First-principles data

[optPBE-vdW] Na2ScTiO4 (P2/m, No. 10): energy of formation = -2.86 eV/atom
[AM05] IrCoSi4 (R-3m, No. 166) (remark: doubtful: it includes the strain energy of another functional's geometry): energy of formation = -0.57 eV/atom
[PET-OMat-S (machine-learned potential)] Sc5Ag4Cd (P4/mmm): energy of formation = -0.29 eV/atom
[DFT (LDA)] LiZnIn (C2/m, No. 12) (remark: doubtful: it includes the strain energy of another functional's geometry): energy of formation = -0.18 eV/atom
[DFT-PBEsol] AgNaMnTe2 (F222, No. 22): energy of formation = -0.31 eV/atom
[PET-OMat-S (machine-learned potential)] Pd3Co (P63/mmc, No. 194): energy of formation = 0.04 eV/atom
[r2SCAN-L] WSnS4 (Pmmn) (remark: doubtful: it includes the strain energy of another functional's geometry): energy of formation = -0.38 eV/atom
[MACE-MPA-0 (machine-learned potential)] Pb3SnCd2Te6 (P-3m1, No. 164): energy of formation = -0.37 eV/atom
[TM] In5GaNAs5 (Cm) (remark: doubtful: it includes the strain energy of another functional's geometry): energy of formation = -0.08 eV/atom
[DFT (LDA)] Ti2WCo6Ni3 (R3m, No. 160) (remark: doubtful: it includes the strain energy of another functional's geometry): energy of formation = -0.35 eV/atom
[DFT-r2SCAN] Lu3HfN4 (Cmmm, No. 65): energy of formation = -2.11 eV/atom
[DFT-HSE06] Sr6Ga2O (Fm-3m, No. 225): energy of formation = -0.68 eV/atom